DFT results

Calculations on the gas-phase reaction PH2(CF3) → PH2 + CF3 with ωB97M-V//PBE0-D3(BJ) yield a reaction enthalpy for bond cleavage at 298 K of 311.5 kJ/mol, a Δ_rG (298 K, 1 bar) of 262 kJ/mol, a Δ_rG (500 K, 1 bar) of 229 kJ/mol and a Δ_rG (700 K, 1 bar) of 197 kJ/mol.